Calculated properties

With r²SCAN+rVV10, we obtain for a surface Ti atom (bonded to 8 Si, and to I and Ti of the adsorbate; level with the adsorbate-free surface's top heavy atom; one of 2 alike) beside intact adsorbed TiI4 on TiSi<sub>2</sub>(001) (Strukturbericht C54, clean surface) (θ = 0.64 nm⁻²) (remark: the thin slab distorts; the surface is metastable, as it has a lower form; partly dissociated, with a bond stretched by over 18%) a shortest bond length Ti-Si of 2.56 Å, a longest bond length Ti-Si of 2.89 Å, a bond length Ti-I (to the adsorbate) of 2.80 Å and a bond length Ti-Ti (to the adsorbate) of 3.15 Å.
With r²SCAN with semicore states, we obtain for an O atom (bonded to 1 In, 2 Ga and 1 Zn at 1.88 to 2.46 Å) in a-InGaZnO (In:Ga:Zn = 1:2:1) (undefected host, quenched structure no. 5) (remark: such values missed their lab check; a learned potential made the glass) a quadrupole coupling C_Q of ¹⁷O of -2.17 MHz.